Computed values

Calculations on Cs₂LiYI₆ (#225) with r2SCAN+rVV10, harmonic yield a r2SCAN frequency of the softest cell-doubling mode (imaginary shown as negative) of -13 cm^-1, a r2SCAN maximum zone-center phonon frequency without the nonanalytic correction of 203 cm^-1, a maximum phonon frequency (dispersion-corrected r2SCAN) of 224 cm^-1, a r2SCAN+vdW most imaginary phonon frequency (negative, or 0 if there are no imaginary modes) of -15 cm^-1, a frequency of the lowest-lying optic mode at the Brillouin-zone centre from r2SCAN with van der Waals interactions (negative when imaginary) of -15 cm^-1 and an octahedral rotation mode frequency from vdW-corrected r2SCAN (negative values denote imaginary modes) of -14.9 cm^-1.